Compound  System  Theory  Remark  Pair potential V(r) at r = 0.4 Å [eV]  Pair potential V(r) at r = 0.45 Å [eV]  Pair potential V(r) at r = 0.5 Å [eV]  Pair potential V(r) at r = 0.6 Å [eV]  Pair potential V(r) at r = 0.7 Å [eV]  Pair potential V(r) at r = 0.8 Å [eV]
pair of neutral Cl and Kr atoms in vacuum  lowest electronic state found, relative to the separate atoms  scalar-relativistic CCSD(T)  not checked against measurements  2240.3  1650.3  1205.2  679.3  420.5  277.0